DFT results

1. amorphous SiO2 with a surface OH density of 4.1 nm⁻², etch step (*O)3SiF + HCl(g) + NH3(g) → (*O)2SiClF + *OH + NH3(g) (HCl breaking the Si-O back bond, with NH3 as the proton's relay), reacting Si: initial d(Si-F) = 1.58 Å, d(Si-O) = 1.60, 1.61, 1.63 Å, 1.63 Å bond broken, 1.45 nm² supercell: transition-state theory on rev-vdW-DF2//r2SCAN+rVV10 (remark: r2SCAN+rVV10 missed its lab check on barriers; a higher saddle may lie on the way; a proton is already shared or passed in the adsorbed state; one patch of a glass that a learned potential made; one site of one small amorphous model; the reference surface relaxed to a lower form; the saddle covers only a later part of the step; the surface is metastable, as it has a lower form) log10 of the forward rate constant (s⁻¹) at 25 °C, starting from the adsorbed reactant -9.9, log10 of the forward rate constant (s⁻¹) at 250 °C, starting from the adsorbed reactant -0.2, log10 of the forward rate constant (s⁻¹) at 600 °C, starting from the adsorbed reactant 5.0
2. β-Si3N4(0001) with respective NH2 and NH surface densities of 6.0 and 6.0 nm⁻², reaction N-H* + Si(NCO)4 → N-Si(NCO)3* + HNCO (first ligand exchange), computational cell spanning 1.50 nm^2: transition-state theory on r2SCAN+rVV10 (remark: this method missed its lab check on barriers) log_10 k(300 °C) for barrier crossing by the adsorbed reactant (k in s⁻¹) 10.6, log_10 k(400 °C) for barrier crossing by the adsorbed reactant (k in s⁻¹) 10.9